First-principles data

HISS predicts that interstitial H atom in the vicinity of the a-ZrO2/a-Al2O3 interface (2.7 Å deep in the amorphous Al2O3 measured from interface #1, number of bonds: 1 to O for charge +1 e, 1 to Al for charge -1 e) (remark: one site in one model; shallow levels aren't counted) has a preferred charge state for a Fermi level at the valence band top of amorphous ZrO2 of 1 e and an equilibrium charge state at EF = EC in a-ZrO2 of -1 e.